Calculated properties

According to r²SCAN, tetragonal MnPd7As2 (I4/mmm) has an interband ε2 (3 eV) of 12 and an interband ε2 (5 eV) of 5.7. At the r²SCAN level, LaPdAgIn (R3m) shows an interband ε2 (3 eV) of 9.1 and an interband ε2 (5 eV) of 6.7.